Calculated properties

With r2SCAN meta-GGA, we obtain for monoclinic Ga14RhSiN16 (Cm) a largest atomic moment of 1.57 μB, a magnetisation of 0.00 T and a lead of parallel spins over the best other order of -3 meV per magnetic atom.
With r2SCAN+U, we obtain for monoclinic Cs3Mo2O8 (C2/c) (remark: the magnetic order is undecided) a largest atomic moment of 0.43 μB, a magnetisation of 0.04 T and a lead of parallel spins over the best other order of 0.0 meV per magnetic atom.
Calculations on trigonal GdIn3Ga8F36 (P321) with r2SCAN meta-GGA (remark: the magnetic order is undecided) yield a largest atomic moment of 6.84 μB, a magnetisation of 0.13 T and a lead of parallel spins over the best other order of 0.0 meV per magnetic atom.
With r2SCAN meta-GGA, we obtain for hexagonal Ga4Ti7O16 (P6_3/mmc) (remark: the magnetic order is undecided) a largest atomic moment of 0.64 μB, a magnetisation of 0.00 T, a size of the spin polarisation at Fermi level of 0.00 % and a lead of parallel spins over the best other order of -14 meV per magnetic atom.
With r2SCAN meta-GGA, we obtain for tetragonal Ca4GaGe (P4/mmm) a largest atomic moment of 0.32 μB, a magnetisation of 0.06 T, a size of the spin polarisation at Fermi level of 64 % and a lead of parallel spins over the best other order of 9 meV per magnetic atom.
Calculations on tetragonal Ni2Cu7Be8Pb (P4/nmm) with r2SCAN meta-GGA (remark: the magnetic order is undecided) yield a largest atomic moment of 0.18 μB, a magnetisation of 0.02 T, a size of the spin polarisation at Fermi level of 5 % and a lead of parallel spins over the best other order of 0.0 meV per magnetic atom.
Calculations on tetragonal KAcO (P4/nmm) with r2SCAN meta-GGA yield a largest atomic moment of 0.03 μB.
Calculations on hexagonal YMnBi2 (P6_3/mmc) with r2SCAN meta-GGA yield a largest atomic moment of 4.17 μB, a magnetisation of 0.41 T, a size of the spin polarisation at Fermi level of 42 % and a lead of parallel spins over the best other order of 5 meV per magnetic atom.